First-principles data

* amorphous InGaZnO4 with a low mass density of 4.75 g cm⁻³, Ga atom (neighbours O at 1.81, 1.82 and 1.92 Å; H at 1.65 Å; nearest metal In at 3.14 Å; 1.65 Å from the defect) at an O vacancy holding one H (charge +1; as H on metal; the missing O was bonded to 2 In and 1 Ga; nearest metals Ga at 1.7 Å, In at 2.0 Å, In at 2.4 Å, Ga at 3.3 Å and Zn at 3.8 Å): HSE06 ΔSCF on r2SCAN geometries (remark: not checked against measurements; a learned potential made the glass; without the cell's charged background, about 0.2 eV higher per unit of positive charge) core-level Ga 2p binding-energy shift (relative to its element's mean in the defect-free film) 0.47 eV
* monoclinic gallium oxide, S–H complex (S_O–H_i), charge +1, on the O site with 3 Ga at 1.84 to 1.94 Å, atom: Ga with 3 O at 1.81 to 1.86 Å and 1 S at 2.19 Å, 2.2 Å from the defect: HSE06 ΔSCF on r2SCAN geometries (remark: such values missed their lab check, which had only other elements) core-level Ga 2p binding-energy shift (relative to the same site in the perfect crystal) 0.42 eV, core-level Ga 2p binding-energy shift (relative to the mean over Ga's sites in the perfect crystal) 0.47 eV
* amorphous In-Ga-Zn oxide (In:Ga:Zn = 1:3:2), Ga atom (neighbours O at 1.83, 1.83 and 1.84 Å; H at 1.68 Å; nearest metal Ga at 2.93 Å; 1.68 Å from the defect) at an O vacancy holding one H (charge -1; as H on metal; the missing O was bonded to 1 In and 2 Ga; nearest metals Ga at 1.8 Å, Ga at 2.0 Å, Ga at 2.8 Å, In at 3.0 Å and Zn at 3.3 Å): r2SCAN ΔSCF (remark: not checked against measurements; a learned potential made the glass; metals trap two of the electrons, and in HSE06 such forms are almost never as stable as charge +1; includes a lasting rearrangement of the glass; without the cell's charged background, about 0.2 eV higher per unit of positive charge) core-level Ga 2p binding-energy shift (relative to its element's mean in the defect-free film) 0.10 eV
* amorphous multicomponent oxide with In, Ga and Zn cations in a mole ratio of 1:4:1, Ga atom (neighbours O at 1.88, 1.92, 1.93 and 2.32 Å; H at 1.53 Å; nearest metal Ga at 3.08 Å; 1.53 Å from the defect) at an O vacancy holding one H (charge -1; as H on metal; the missing O was bonded to 1 In and 2 Ga; nearest metals Ga at 1.7 Å, In at 1.8 Å, Ga at 2.3 Å, Ga at 3.2 Å and Ga at 3.3 Å): r2SCAN ΔSCF (remark: not checked against measurements; a learned potential made the glass; metals trap two of the electrons, and in HSE06 such forms are almost never as stable as charge +1; without the cell's charged background, about 0.2 eV higher per unit of positive charge) core-level Ga 2p binding-energy shift (relative to its element's mean in the defect-free film) -0.49 eV
* amorphous multicomponent oxide with In, Ga and Zn cations in a mole ratio of 1:2:1, Ga atom (neighbours O at 1.89, 1.90, 1.91, 1.96 and 2.03 Å; nearest metal Zn at 2.87 Å), defect-free, melt-quenched sample 2: r2SCAN ΔSCF (remark: not checked against measurements; a learned potential made the glass) core-level Ga 2p binding-energy shift (relative to its element's mean in the defect-free film) -0.07 eV